Crystal & Symmetry & Case & Functional & Result \\
\hline
ZnIn3AsSe4 & P1 & P1 order with 44% unlike pairs & HSE06 & E$_{rel}$ (reference: P1 ordering, 50% unlike pairs) 4.871 meV per atom \\
rhombohedral HfFeF$_6$ & R-3 & - & vdW-DF-cx & density of electronic states g(E) within roughly 0.2 eV on either side of the Fermi level 0.928 states/eV per atom; spin polarisation near the Fermi level -100 %; maximum local spin moment 3.661 μ_B \\
monoclinic TaRb$_3$SeTe$_3$ & Cm & Cm atomic arrangement with 53% mixed pairs & r2SCAN & mean atomic volume 42 Å3/atom \\
rhombohedral VFeCo$_4$S$_8$ & R3m & - & PBEsol+DMFT & calculated band gap 0.0 eV \\